## Si: silicon with 1 C and 2 Si added, structure 416a2b
PBEsol results
relative energy (starting structure = 0): -0.35 eV